DFT results

Ba2Pd3In in R-3m, neutral In-on-Ba antisite, 24-atom cell, from the pure elements by TM (remark: doubtful: it includes the strain energy of another functional's geometry) → defect formation energy 0.25 eV
BaScTe3 in C2/m, (110) surface, 11.0 Å film by WC → electron affinity 2.74 eV
RbSbS2(001) slab in P-1, t_film = 11.5 Å by r2SCAN meta-GGA → electron affinity 2.70 eV
YIr2GaSi in P4/nmm, (100) surface, 10.2 Å film by DFT-LDA → calculated VBM–CBM gap 0.00 eV
SrPtSb(11-20) slab in P-6m2, t_film = 4.5 Å by GGA-PBEsol → work function 3.80 eV
InAl3N3P in Pm, neutral vacant phosphorus site, 32-atom simulation cell, with respect to the elemental phases by rMS-RPBEl (remark: doubtful: it includes the strain energy of another functional's geometry) → defect formation energy 2.49 eV
B13C2 in R-3m, N substituting for B (next to 5 B and 1 C), 1 in 52 by HSE06 hybrid DFT → substitutional energy -0.34 eV
CoCuSn4(11-20) slab in R-3m, t_film = 8.8 Å by HSE06 hybrid DFT (remark: doubtful: it includes the strain energy of another functional's geometry) → surface formation energy 0.66 J m⁻²
BaNi3Ge2 in P63/mmc, neutral germanium-on-nickel antisite defect (12-fold site), cell size N_atoms = 36 by r2SCAN+rVV10 → density of electronic states g(E) within roughly 0.4 eV on either side of the Fermi level 0.586 states/eV per atom
Ca2Rh(101) slab in I4/mcm, t_film = 9.2 Å by HSE06 hybrid DFT → density of electronic states g(E) within roughly 0.2 eV on either side of the Fermi level 0.508 states/eV per atom
Hg2Zn4S3Se3 in P3m1, cadmium replacing mercury (site 2 of 2), 1 out of 8 by MACE-MPA-0 (machine-learned potential) → substitutional energy -0.97 eV
Cs2MgBr2Cl2 in I4/mmm by HSE06 hybrid DFT → C44 4.23 GPa, ΔH_mix relative to Cs2MgCl4 (I4/mmm) and Cs2MgBr4 (I4/mmm) -11.41 meV atom⁻¹, longitudinal acoustic velocity (polycrystalline average) 2.752 km/s, orientationally averaged effective hole mass (harmonic average) 1.923 m_0
TiMoSn in I4/mmm by r2SCAN+D3(BJ) → calculated VBM–CBM gap 0.00 eV
CaVF5 in C2/c, chlorine replacing fluorine (site 3 of 3), 1 out of 20 by GGA-PBEsol → net spin magnetic moment per cell 8 Bohr magnetons, largest atomic spin magnetic moment 1.620 Bohr magnetons
MgRuFeP2 in I-4m2, platinum replacing ruthenium, 1 out of 5 by r2SCAN meta-GGA → length of lattice vector a 3.915 Å, cell length c 9.065 Å, mean dopant–neighbour distance over the 4 closest atoms 2.346 Å, atomic volume change ΔΩ/Ω_0 0.493 %
ordered W0.5Mo1.5C in P2 by r2SCAN+SOC → density of electronic states g(E) within roughly 0.4 eV on either side of the Fermi level 0.526 states/eV per atom
Ag2W2O7 (silver ditungstate) in P-1, cobalt replacing silver (site 1 of 2), 1 out of 8 by r2SCAN meta-GGA → net spin magnetic moment per cell 2.043 Bohr magnetons, largest atomic spin magnetic moment 2.168 Bohr magnetons
Sr2Pt3Al4Ge in P-4m2, Ga substituting for Ge, 1 in 4 by GGA-PBEsol (remark: doubtful) → substitutional energy -0.01 eV
NbCuAl in I4mm, neutral copper-on-niobium antisite defect, cell size N_atoms = 27 by r2SCAN meta-GGA → average outward relaxation of the first-neighbor shell around the defect -0.018 Å, largest displacement magnitude among host-lattice atoms 0.111 Å
TiTa5(100) slab in P21/m, t_film = 10.7 Å by HSE06 hybrid DFT → work function 3.85 eV
B1 uranium antimonide, neutral vacant uranium site, cell size N_atoms = 32 by r2SCAN meta-GGA (remark: doubtful) → net spin magnetic moment per cell 39.17 Bohr magnetons
Nb2VAu2 in I4/mmm, Mo substituting for V, 1 in 5 by GGA-PBEsol → substitutional energy -0.26 eV
Pd5Al3 in P63/mcm, neutral xenon in an interstitial position, cell size N_atoms = 32 by r2SCAN meta-GGA → density of electronic states g(E) within roughly 0.4 eV on either side of the Fermi level 0.279 states/eV per atom
LaTi2Ga4(101) slab in I4/mmm, t_film = 12.7 Å by r2SCAN meta-GGA → density of electronic states g(E) within roughly 0.2 eV on either side of the Fermi level 0.851 states/eV per atom
MgLaPd2Al(100) slab in P4/nmm, t_film = 10.7 Å by WC → density of electronic states g(E) within roughly 0.2 eV on either side of the Fermi level 0.617 states/eV per atom
VNb2TaO8 in Imm2 by GGA-PBEsol (remark: not the ground state; doubtful) → Hill shear modulus 87.44 GPa, Hill Young's modulus E_H 231.6 GPa, VRH Poisson's ratio 0.324, longitudinal acoustic velocity (polycrystalline average) 7.091 km/s, aggregate shear-wave velocity V_S 3.615 km/s, Debye characteristic temperature from elastic data 537.7 K
Sc4Au2AgGa(11-20) slab in R-3m, t_film = 4.7 Å by r2SCAN meta-GGA → surface formation energy 1.22 J m⁻²
ordered In0.5Ga0.5SbSeTe2 in Pm by PET-OMAD-S (machine-learned potential) (remark: doubtful: it includes the strain energy of another functional's geometry) → heat of formation -0.21 eV/atom
AgInBi in Immm by HSE03 → density of electronic states g(E) within roughly 0.2 eV on either side of the Fermi level 0.384 states/eV per atom
ordered PbS0.4Se0.6(010) slab in Immm, t_film = 12.1 Å by HSEsol → ionisation energy 4.83 eV
YAuSi in Pnma by GGA-PBEsol → density of electronic states g(E) within roughly 0.4 eV on either side of the Fermi level 0.416 states/eV per atom
La6HfSc2 in Immm by PET-OMat-S (machine-learned potential) → Hill shear modulus 15.38 GPa, Hill Young's modulus E_H 39.57 GPa, highest phonon frequency at q = 0 for the cell used in the calculation 145.4 cm⁻¹, ΔH_mix relative to La2Sc (Immm) and La2Hf (Immm) -2.820 meV atom⁻¹, VRH Poisson's ratio 0.287, longitudinal acoustic velocity (polycrystalline average) 2.850 km/s